crystal  space group  system  method  remark  result
m-Ni4B3  -  (100) plane strained biaxially by -3%  PBE  -  density of states within about 0.4 eV of the Fermi level 0.445 states/eV per atom; energy relative to the unstrained cell 18.47 meV/atom; mean in-plane stress, positive in tension -12.31 GPa
BiVSe4  P-6m2  -  LDA  -  magnetic moment 0.11 μB/atom
Zn2PCl  P-4m2  -  BLYP  -  calculated band gap 0.16 eV
ScGaN2  P3m1  +3% biaxial strain in the (11-20) plane  LDA  -  energy relative to the unstrained cell 17.93 meV/atom; mean in-plane stress, positive in tension 7.772 GPa
SnZnS2  R-3m  -  B3LYP  -  calculated smallest direct gap 2.030 eV
MgCdZnO3  P3m1  -  PBE  doubtful  hole mass (harmonic mean over directions) 1.095 m_e
CuWO3  Pm-3m  using the LiWO3 cell parameters  PBEsol  -  density of states within about 0.2 eV of the Fermi level 0.231 states/eV per atom
CsInCl3  P63/mmc  -  PBEsol  doubtful: it includes the strain energy of another functional's geometry  formation energy -1.35 eV/atom
Cs2RbF3  I4/mmm  (110) plane strained biaxially by +2.4%  PBE0@PBE  -  calculated smallest direct gap 7.929 eV
graphite (C)  P6_3/mmc  sheared by +2.25% between the [1-100] and [11-20] axes  vdW-DF-cx  -  energy relative to the unstrained cell 5.794 meV/atom; shear stress 9.692 GPa
Ga4N3P  P3m1  -  PET-OMat-S (machine-learned potential)  -  formation energy -0.31 eV/atom
TaNbAl4  P2  using the TaNbSi4 cell parameters  PBEsol  -  density of states within about 0.4 eV of the Fermi level 0.742 states/eV per atom